| crystal | space group | system | theory | result |
|---|---|---|---|---|
| AgZn2GaSe4 | I-42m | Al on Zn's site, in the growth that favours it most | r2SCAN with HSE06 band edges | charge-state +1 formation energy (EF at the VB maximum) -0.72 eV; charge-state 0 formation energy (EF at the VB maximum) 1.09 eV |
| RbIn5S8 | C2/m | indium-site manganese, 4i site at (0.15, 0, 0.42) | r2SCAN with HSE06 band edges | (+/3+) charge transition level above the VBM 0.62 eV; (+/3+) charge transition level below the CBM 1.71 eV; (0/+) charge transition level above the VBM 0.89 eV; donor ionization energy (0/+) 1.45 eV; acceptor ionization energy (-/0) 1.30 eV; (-/0) charge transition level below the CBM 1.03 eV |